Simulation summary

amorphous In-Zn-O with In:Zn = 2:1, Zn atom (neighbours O at 1.89, 1.89, 1.91 and 2.47 Å; nearest metal Zn at 3.02 Å), melt-quench model no. 3, without defects; r2SCAN ΔSCF (remark: not checked against measurements; a learned potential made the glass); core-level Zn 2p binding-energy shift (relative to its element's mean in the defect-free film) 0.52 eV